When a surface O atom (bonded to 3 Ti, and to C of the adsorbate; 0.1 Å above the adsorbate-free surface's top heavy atom) beside intact adsorbed CF2 on TiN(111) covered by 2/3 ML O + 1/3 ML OH, both on the N sites that continue the bulk lattice (adsorbed at a surface density of 1.08 × 10¹⁴ per cm²) is calculated with r2SCAN+rVV10 (remark: an idealized termination; at best metastable, as a reacted form is lower), the shortest bond length O-Ti is 2.09 Å, the longest bond length O-Ti is 2.18 Å and the bond length O-C (to the adsorbate) is 1.38 Å.